DFT results

compound & case & functional & remark & net unpaired spin inside the atomic Voronoi polyhedron [electrons] \\
\hline
4H-silicon carbide & point defect Be$_\text{C}$, 4H polytype, charge +1, spin 3/2, on the quasi-cubic site of C, about C3v symmetry, nucleus: Si with 4 C at 1.87 to 1.90 Å, 4.76 Å from the atom with the most spin, mean of 3 alike & r2SCAN on HSE06 geometries & this charge is never the stable one & 0.017 \\